Compound, Space group, Case, Method, Ionization potential [eV], experiment
S4Se2Sn3, P-1, "isolated sheet, 2 layers", HSE06@PBE, 6.94, -
Li2NbO6Ta, Amm2, "(010) slab, 13.3 Å film", DFT (PBE), 7.62, -
CdS, P6_3mc, "(10-10) slab, 7.3 Å film", HSE06 hybrid DFT, 6.43, CdS (phase not stated): ionisation energy = 7.26 eV (photothreshold)
HSi4, -, isolated sheet, HSE06@PBE, 5.10, -